wurtzite carborundum, initial structure: wurtzite | PET-OMAD-S (machine-learned potential) | relative energy E_rel (reference: R3m structure) -725.5 meV atom⁻¹